DFT results

When Hf3Fe3PbGe2 [No. 189] is calculated with SevenNet-0 (machine-learned potential) (remark: doubtful: the cell and its end members may not have kept one structure), the energy relative to the composition-weighted average of HfFeGe and HfFePb in their P-62m forms is 8.505 meV/atom.